{"compound": "MgCd3SeTe3", "space_group": "P3m1", "system": "+1.5% uniaxial strain along [11-20]", "method": "LDA", "energy relative to the unstrained structure [meV atom⁻¹]": 0.744, "axial stress under uniaxial loading (tensile positive) [GPa]": 0.518}
{"compound": "Cd2HfSnO6", "space_group": "R3", "system": "+3% biaxial strain in the (0001) plane, other dimensions held", "method": "GGA-PBEsol", "energy relative to the unstrained structure [meV atom⁻¹]": 30.06, "mean biaxial stress (tension positive) [GPa]": 11.94}